{"compound": "monoclinic tantalum tungsten boride (TaW₃B₄)", "space_group": "Pm, monoclinic", "system": "(001) face", "method": "PBEsol", "surface energy σ [J/m²]": 3.17}
{"compound": "InAl3P4", "space_group": "P63mc", "system": "(10-10) surface", "method": "r2SCAN", "ionization potential [eV]": 5.74}
{"compound": "cubic KBaRhMoO₆(111) slab", "space_group": "F4̄3m, cubic", "method": "r2SCAN", "remark": "may be polar", "surface energy σ [J/m²]": 1.28}
{"compound": "monoclinic molybdenum sulfide (MoS₂)", "space_group": "C2/m, monoclinic", "method": "r2SCAN+D4", "shear modulus G [GPa]": 32, "Young's modulus [GPa]": 80, "experiment": "MoS2 (phase not stated): Young's modulus 270 GPa (ultrathin 2D layer)"}
{"compound": "orthorhombic scandium nickel arsenide (ScNiAs)", "space_group": "Pnma, orthorhombic", "method": "r2SCAN", "shear modulus G [GPa]": 76, "Young's modulus [GPa]": 193}
{"compound": "orthorhombic copper tin telluride (Cu₂SnTe₃)", "space_group": "Imm2, orthorhombic", "method": "r2SCAN+rVV10", "volume per atom [Å^3/atom]": 28.2}
{"compound": "MoS3", "space_group": "Ama2", "method": "HSE06", "calculated smallest direct gap [eV]": 1.47, "calculated band gap including spin-orbit coupling [eV]": 1.43}
{"compound": "WCo2Be", "space_group": "Fm-3m", "method": "r2SCAN", "formation energy per atom [eV per atom]": -0.03}